Computed values

## intermetallic Pt₄Ag [#87]
r2SCAN meta-GGA results
net magnetization: 0.0 μ_B/atom

## Nb3Mo5 [P4/mmm]
r2SCAN meta-GGA results
net magnetization: 0.0 μ_B/atom

## intermetallic FeCo₈ [#139]
r2SCAN meta-GGA results
net magnetization: 1.9 μ_B/atom

## Y₈MnTi₄Sn₃O₂₈ [#10]
r²SCANh results
remark: the magnetic order is undecided
net magnetization: 0.1 μ_B/atom

## Ag₂HfBr₆ (silver hafnium bromide) [#148]
r²SCAN+D4 results
net magnetization: 0.0 μ_B/atom

## CsHgScTe3 [Cmcm]
r²SCAN+rVV10 results
net magnetization: 0.0 μ_B/atom

## H-LaBO₃ [#11]
HSE06 hybrid DFT results
net magnetization: 0.0 μ_B/atom

## Ni₂HfSb (nickel hafnium antimonide) [#194]
r2SCAN meta-GGA results
net magnetization: 0.0 μ_B/atom